Within DFT (PBEsol), tetragonal Y4CGa2 in I4/mmm is found to have a bulk modulus of 71 GPa.

Within PET-MAD-S 1.6 (machine-learned potential), hexagonal Sc4C2SbAs in P-6m2 is found to have a bulk modulus of 94 GPa.

Within DFT (PBEsol), rhombohedral ScGaF6 in R-3 is found to have a bulk modulus of 16 GPa.

Within DFT (PBEsol), hexagonal SrTl2P2 in P63/mmc is found to have a bulk modulus of 48 GPa.

tetragonal Pd9Ni2Au in P4/mmm was studied in EAM (force field), where its bulk modulus equals 183 GPa.

Within GFN1-xTB (tight binding), trigonal B4NP2As in P3m1 is found to have a bulk modulus of 190 GPa.

Within DFT (PBEsol), cubic KCaTa2O6 in Fm-3m (fixed KBaTa2O6 cell) is found to have a bulk modulus of 176 GPa.

Within MACE-MPA-0 (machine-learned potential), orthorhombic CuIrNi2Al4 in Pmm2 is found to have a bulk modulus of 181 GPa.

Within PET-MAD-S 1.6 (machine-learned potential), trigonal Al2PSb in P3m1 is found to have a bulk modulus of 64 GPa.

tetragonal KBe4As3 in P4/mmm was studied in DFT (PBEsol), where its bulk modulus equals 48 GPa.

rhombohedral ScRh4In3 in R-3m was studied in r2SCAN meta-GGA, where its bulk modulus equals 168 GPa.

Within DFT (PBEsol), orthorhombic Tl2MnFCl3 in Immm (remark: not the ground state) is found to have a bulk modulus of 34 GPa.

monoclinic Hg3Zn2Te5 in Cm was studied in Stillinger-Weber (force field), where its bulk modulus equals 46 GPa.

Within PET-MAD-S 1.6 (machine-learned potential), chalcopyrite cadmium tin arsenide is found to have a bulk modulus of 54 GPa.

monoclinic FeCoPd4 in P21/m was studied in PET-OMat-S (machine-learned potential), where its bulk modulus equals 106 GPa.

Within r2SCAN meta-GGA, tetragonal Hf3Sn2 in P4/mbm is found to have a bulk modulus of 121 GPa.

rhombohedral Au4SrAs2 in R-3m was studied in PET-MAD-S 1.6 (machine-learned potential), where its bulk modulus equals 71 GPa.

Within SevenNet-l3i5 (machine-learned potential), cubic Au7Co in Fm-3m (fixed Ir7Co cell) is found to have a bulk modulus of 364 GPa.

Within DFT (PBEsol), rhombohedral Rb2SnSe2O8 in R-3m is found to have a bulk modulus of 40 GPa.

tetragonal CoPd4Ga5 in P4/mmm was studied in MACE-MPA-0 (machine-learned potential), where its bulk modulus equals 130 GPa.

tetragonal LiHg2TlTe4 in I-42m was studied in SG4, where its bulk modulus equals 30 GPa.

Within DFT (PBEsol), trigonal ScAgSe2 in P3m1 is found to have a bulk modulus of 68 GPa.

rhombohedral CaAuAl4Ge2 in R-3m was studied in PET-OMat-S (machine-learned potential), where its bulk modulus equals 70 GPa.

Within SOGGA, tetragonal MnFe2MgN in P4/mmm is found to have a bulk modulus of 202 GPa.